First-principles data

orthorhombic LiCaCd (space group Pnma) by r2SCAN -> net spin moment 0.0 μB per atom
cubic Al6SiP (space group Fm-3m) by r2SCAN -> net spin moment 0.0 μB per atom